Computed values

HfV₂Pd₈ [C2/m]; r2SCAN; volume: 15.2 Å³/atom
Cs3KBi2O5 [Cm]; r²SCAN+rVV10; volume: 26.1 Å³/atom
ZnMnSi4O10 [P4/ncc]; r²SCAN+U; volume: 12.2 Å³/atom
Ba₄AsPI₂ [P2/m]; r²SCAN+rVV10; volume: 40.6 Å³/atom
Y₅Sb₄Te [I4/m]; r²SCAN+rVV10; volume: 29.4 Å³/atom
ThPdAl [P6̄2m]; r2SCAN; volume: 21.4 Å³/atom
WRh₄Pt₇ [P1̄]; r2SCAN; volume: 14.8 Å³/atom
Sc4CuGa [Cm]; r2SCAN; volume: 20.7 Å³/atom
Zr₂PTe [P6₃/mmc]; r2SCAN; volume: 21.6 Å³/atom
TiPt12Zn3 [P4/mmm]; r2SCAN; volume: 14.8 Å³/atom
SrHf₄S₈ [C2/m]; r²SCAN+rVV10; volume: 24.9 Å³/atom
Ti₃Ru₄Zn [P4/mmm]; r2SCAN; volume: 14.1 Å³/atom